a free-standing (001) film of 4 cation layers cut from non-polar orthorhombic (Pbcn) Hf0.5Zr0.5O2, indexed on a 5.0 × 5.7 × 5.2 Å cell, Hf and Zr in alternate planes, bare by r²SCAN+rVV10 (remark: not checked against measurements; it may have no barrier to the lower form; only metastable) → surface energy per unit area (mean of both faces) 1.92 J m-2, E_rel (reference: bulk monoclinic P21/c) 976.7 meV per cation, E − E_min (E_min: lowest energy found for this film) 9 meV per cation, absolute value of the vacuum-level discontinuity across the film 0.00 eV
a free-standing (010) film of 6 cation layers cut from polar orthorhombic (Pca21) ZrO2, polar axis c, bare by r²SCAN+rVV10 (remark: not checked against measurements; it may have no barrier to the lower form; only metastable) → surface energy per unit area (mean of both faces) 2.09 J m-2, E_rel (reference: bulk monoclinic P21/c) 618.5 meV per cation, E − E_min (E_min: lowest energy found for this film) 76 meV per cation, absolute value of the vacuum-level discontinuity across the film 0.00 eV
unsupported (001) nanosheet comprising 6 cationic layers of antipolar Pbca-HfO2, indexed using lattice parameters 10.0, 5.2 and 5.0 Å, applied biaxial strain of -3%, nothing adsorbed by r²SCAN+rVV10 (remark: not checked against measurements; it may have no barrier to the lower form; only metastable) → surface energy per unit area (mean of both faces, relative to the equally strained crystal) 2.25 J m-2, energy difference ΔE relative to the undeformed monoclinic (P21/c) bulk crystal 696.8 meV per cation, E − E_min (E_min: lowest energy found for this film) 30 meV per cation, absolute value of the vacuum-level discontinuity across the film 0.00 eV
freestanding anatase-phase (I41/amd) TiO2 nanosheet with (110) faces and 12 cation layers, after adsorption of 1 HF per 25 Å² on each of the two surfaces by r²SCAN on r²SCAN+rVV10 geometries (remark: not checked against measurements) → surface energy per unit area (mean of both faces, relative to the crystal and free HF at 0 K) 0.08 J m-2, reaction energy per HF taken up by the bare film (negative if exothermic) -1.981 eV